First-principles data

formula  space group  theory  shear modulus μ [GPa]  Young's modulus E [GPa]  experiment
CuBe3AlO5  R3m  DFT (r2SCAN)  122  306  -
ReTc2Si  P4/mmm  DFT (r2SCAN)  132  348  -
HfTa3C4  Pm-3m  DFT (r2SCAN)  229  553  -
KVMoO6  Cm, #8  r2SCAN+rVV10  30  78  -
TiV2AlC2  P6_3/mmc, #194  DFT (r2SCAN)  150  359  -
β-MoGe2  -  DFT (PBEsol)  146  345  -
TiSn3O8  Pc, #7  DFT (r2SCAN)  96  248  -
3R-AgCoO2  -  r2SCAN+U  60  162  -
Pb3SbF9  P4/nmm, #129  r2SCAN+rVV10  20  54  -
PtTe  R-3m, #166  r2SCAN+D4  9  24  -
4H-AlN  P63mc  r2SCAN+rVV10  132  329  AlN (hexagonal, P63mc): Young's modulus = 310 GPa; AlN (wurtzite, P63mc): shear modulus = 154 GPa (single crystal, indentation)
Zn2PdO3  P4_2/mmc, #131  DFT (r2SCAN)  35  97  -
BeSiP2  I-42d  r2SCAN+rVV10  76  183  -
La2Ga3AlN6  P1, #1  DFT (r2SCAN)  64  168  -
chalcopyrite ZnSnSb2  -  r2SCAN+rVV10  27  69  -
Li3BiTe  P4/nmm, #129  r2SCAN+rVV10  15  40  -